LDA gives the manganese gallium selenide Mn2Ga2Se5 (space group P-3m1) (remark: not the ground state; doubtful) a DOS spin polarization near EF of -7.11 %.
LDA gives the uranium palladium antimonide UPdSb (space group P63/mmc) a DOS spin polarization near EF of 30.15 % and a largest atomic spin magnetic moment of 1.816 μ_B.
r²SCAN gives the vanadium nickel nitride V3NiN (space group Pm-3m) (on the lattice of V3PtN) a DOS spin polarization near EF of 39.96 % and a largest atomic spin magnetic moment of 0.691 μ_B.
PBEsol gives intermetallic TiNi7 (space group P-6m2) a DOS spin polarization near EF of -44.93 %, a VRH shear modulus G of 82.73 GPa, a Young's modulus E in the Hill approximation of 220.7 GPa, a C11 of 340.7 GPa, a C12 of 174.3 GPa and a C13 of 143.0 GPa.